Calculated properties

Compound	Symmetry	System	Method	Remark	Result	measured
In2HfO5	P21/c	-	r2SCAN meta-GGA	-	ΔE_f -2.5 eV/atom	-
Y2GeO	I-42d	-	r2SCAN meta-GGA	-	energy of the α-NaFeO2-type polymorph relative to this structure 56 meV/atom	-
K2NaLiNb4O8	P3m1	-	r2SCAN+rVV10	-	mass density 5.60 g/cm³; decomposition energy ΔE_d (compound minus competing phases) 6 meV/atom; energy of cohesion 5.87 eV/atom	-
ZrFe2Cu	R3m	-	r2SCAN meta-GGA	-	site magnetic moment (max.) 2.54 Bohr magnetons; spontaneous magnetization 0.07 T; spin polarization ratio at the Fermi energy (absolute value) 53 %; energy of the lowest non-ferromagnetic order relative to the ferromagnetic state -28 meV per magnetic atom	-
MgNi7Co2O8(BO3)2	P2/m	-	HSE06 hybrid DFT	the magnetic order is undecided	total magnetic moment per atom 0.1 μ_B/atom	-
NaFeB2O6	C2/c	-	r2SCAN meta-GGA	-	mass density 3.94 g/cm³; decomposition energy ΔE_d (compound minus competing phases) 127 meV/atom; energy of cohesion 5.47 eV/atom	-
Mn2TiO6	P42/mnm	-	r2SCAN+U	-	shear modulus 123 GPa; Young's modulus of elasticity 314 GPa	-
Cu2Ga2TaSe5	P-3m1	-	r2SCAN+rVV10	-	total magnetic moment per atom 0.0 μ_B/atom	-
PuCuHg	Imma	-	r2SCAN meta-GGA	-	mass density 13.51 g/cm³; decomposition energy ΔE_d (compound minus competing phases) 168 meV/atom; energy of cohesion 2.62 eV/atom; D(E_F) 1.08 per eV per atom	-
Pb2CrO5	C2/m	-	r2SCAN+rVV10	-	mass density 7.21 g/cm³; decomposition energy ΔE_d (compound minus competing phases) -26 meV/atom; energy of cohesion 4.72 eV/atom	density 7.01 g/cm³ (phoenicochroite)
CoAlCrO4	Imma	-	r2SCAN+U	-	shear modulus 92 GPa; Young's modulus of elasticity 240 GPa	-
Hf3Pt4Sb4	I-42m	-	r2SCAN meta-GGA	-	volume per atom 23 Å³ per atom	-
NbMoSn2	R-3m	-	r2SCAN meta-GGA	-	volume per atom 20 Å³ per atom	-
Th2COSe	P3m1	(01-11) face	r2SCAN meta-GGA	may be polar	surface energy γ 1.0 J/m2	-
Al3O4(OH)	Cc	-	the RPA on the volume (on r2SCAN's orbitals)	-	volume in the random-phase approximation 8.11 Å³ per atom	-
Sr4BiSbTe	I212121	-	r2SCAN+rVV10	-	compression modulus 35 GPa	-
MgWN2	R3m	-	HSE06 hybrid DFT	-	B (HSE06) 283 GPa; G_HSE06 207 GPa; elastic modulus E at the HSE06 level 499 GPa	-
YScZrO5	P-1	-	r2SCAN meta-GGA	-	mass density 5.00 g/cm³; decomposition energy ΔE_d (compound minus competing phases) 28 meV/atom; energy of cohesion 7.32 eV/atom	-
Sn2PO4	P-3	-	r2SCAN+rVV10	-	mean Li half-cell voltage on discharge to 1.5 V 2.59 V; specific capacity Q for Li at potentials ≥ 1.5 V 242 mAh/g; ΔV/V_0 after Li uptake to a lower cutoff of 1.5 V 1 %; theoretical Sn redox share of the capacity, assuming full reduction 100 %	-
Lu3FeCo2C3	P-4m2	-	r2SCAN meta-GGA	-	site magnetic moment (max.) 1.88 Bohr magnetons; spontaneous magnetization 0.00 T; spin polarization ratio at the Fermi energy (absolute value) 0.00 %; energy of the lowest non-ferromagnetic order relative to the ferromagnetic state -84 meV per magnetic atom	-
Na3RhO2	Ibam	-	r2SCAN meta-GGA	-	volume per atom 14 Å³ per atom	-
YHfSnN3	P21/m	-	r2SCAN+rVV10	-	volume per atom 16 Å³ per atom	-
Ag2AlBO4	P-42m	-	r2SCAN meta-GGA	-	ΔE_f -1.8 eV/atom	-
Sc4C3	I-43d	-	diffusion Monte Carlo on cohesion (with LDA's fixed nodes)	-	E_coh (DMC) 5.97 eV/atom	-